formula & space group & method & formation energy [eV/atom] \\
\hline
corundum-type Mg4O9Ta2 & - & r2SCAN+rVV10 & -3.14 \\
CFe2SiTh & Cmcm, orthorhombic & r²SCAN & -0.41 \\
chalcopyrite LiInTe2 & I-42d & r²SCAN & -0.78 \\
calcium arsenide (Ca3As2) & Pbcn, orthorhombic & r²SCAN & -1.34 \\
ordered Sr0.5Ca0.5NiP & P6_3/mmc, hexagonal & r²SCAN & -0.99 \\
Ag2BaMgO8V2 & P-3, trigonal & r²SCAN & -2.35 \\
Ba3Ge4K & Imm2, orthorhombic & r²SCAN & -0.59 \\
BaPd2Al2 & P4/nmm & GGA-PBEsol & -0.67 \\
Cu2IrCl6 & R-3 & optB86b-vdW & -0.66 \\
F2Hg2O3S & Pm, monoclinic & r2SCAN+D4 & -1.33 \\
Li3ReO5 & P-1 & r²SCAN & -2.04 \\
B2RhTi2 & Pbam, orthorhombic & r²SCAN & -0.96 \\
AgTeS & P213 & r²SCAN & -0.03 \\
Pb3(CN2)S2 & C2/m & r2SCAN+rVV10 & -0.22 \\
MoNbReW & F-43m, cubic & rev-vdW-DF2 & -0.15 \\
Ge5Sb2Se8 & Cm, monoclinic & rev-vdW-DF2 & -0.25 \\